| Formula | Space group | Case | Functional | Result |
|---|---|---|---|---|
| Ni2TeSe3 | Pm | - | LDA | calculated band-gap energy 0.00 eV |
| Mg1 O16 P4 Sn2 Zn1 | C2/m, #12 | +3% biaxial strain parallel to (001) | HSE06 | calculated minimum direct energy gap 4.669 eV |
| La8Y2Sb2SeS3 | C2/m | - | HSE06 | ΔE_f -1.27 eV atom⁻¹ |
| Ga9 Mn3 Y1 | C2/m, #12 | -1.5% uniaxial deformation along [001] | PET-OMat-S (machine-learned potential) | ΔE vs. the undeformed cell 1.291 meV per atom; tension-positive uniaxial stress -1.675 GPa |